First-principles data

When a Hf atom (bonded to 5 O at 1.95 to 2.16 Å and 1 H at 2.04 Å; bonded to the added H; 0.6 Å into the amorphous HfO2 from the interface) at an O vacancy with added H (charge -1; 1.5 Å into the amorphous HfO2 from the interface) in a stack of a-HfO$_2$-coated a-SiO$_2$ is calculated with r2SCAN ΔSCF on HSE06 geometries (remark: atoms' shifts narrowly missed their lab check; one small model of the interface; the frozen core made Hf's shifts 21% too large in test molecules), the ΔBE (Hf 4f, same atom, with defect minus without) is -0.21 eV.
When the Zr$_{\mathrm{Hf}}$–N$_{\mathrm{O}}$ pair in m-HfO$_2$ (charge -1, on the O site with 4 Hf at 2.14 to 2.25 Å, atom: Hf with 6 O at 2.06 to 2.26 Å and 1 N at 2.12 Å, 2.1 Å from the defect) is calculated with r2SCAN ΔSCF (remark: such values missed their lab check, which had only other elements; the frozen core may make Hf's shifts 10 to 20% too large), the Hf 4f core-level shift (CLS) referenced to the ideal bulk crystal is -0.64 eV, the Hf 4f initial-state CLS vs. defect-free bulk is -0.53 eV and the screening contribution to the Hf 4f binding-energy shift with respect to the pristine crystal is -0.11 eV.
When a Hf atom (bonded to 5 O at 2.00 to 2.11 Å; 2.1 Å from the defect's centre; 3.8 Å into the amorphous Hf0.5Zr0.5O2 from the SiO2/Hf0.5Zr0.5O2 interface nearest the channel's lower face) at an O vacancy (charge 0; 2.8 Å into the amorphous Hf0.5Zr0.5O2 from the SiO2/Hf0.5Zr0.5O2 interface nearest the channel's lower face) in a stack of Hf$_{0.5}$Zr$_{0.5}$O$_2$/SiO$_2$/(001) Si heterostructure is calculated with PBEsol ΔSCF on HSE06 geometries (remark: atoms' shifts narrowly missed their lab check; one small model of the interface; without the defect, a final state kept from drawing electrons into an empty level; a final state kept from drawing electrons into an empty level; the frozen core made Hf's shifts 21% too large in test molecules), the ΔBE (Hf 4f, same atom, with defect minus without) is -0.30 eV, the Hf 4f initial-state shift referenced to the same atom without the defect is -0.05 eV and the Hf 4f ΔBE, final-state part (with defect minus without, same atom) is -0.25 eV.